Calculations on inverse perovskite Ba3PbO (Pm-3m) with r2SCAN+rVV10 yield a density of 6.50 g/cm³, an energy above competing phases of -66 meV/atom, a cohesive energy of 4.17 eV/atom and a states at Fermi level of 0.02 per eV per atom.

With r²SCAN, we obtain for rhombohedral F3 H3 K1 Mg2 Na1 (R32) a volume of 12 Å³ per atom.

Calculations on Na3LuO2F2 (R-3m) with r²SCAN yield a highest zone-centre line's slope with pressure of 5.39 cm⁻¹ per GPa, a highest zone-centre line's Grüneisen parameter of 0.75, a highest Raman-active line's slope with pressure of 5.39 cm⁻¹ per GPa, a least Grüneisen parameter of a zone-centre line above 50 cm⁻¹ of 0.71, a bulk modulus under hydrostatic pressure of 72 GPa and a highest vibration at Γ, without the longitudinal shift of 522 cm⁻¹.

Calculations on rhombohedral rhodium(III) oxide (R$\bar{3}$c) with r²SCAN yield a change of the mean refractive index with pressure of -6.88 10⁻³ per GPa, a largest stress-optic coefficient of 28.48 per TPa, a largest acousto-optic figure of merit for longitudinal sound of 44.42 10⁻¹⁵ s³/kg and a largest Brillouin figure n⁷p²/ρv of 1029.2 10⁻⁹ m² s/kg.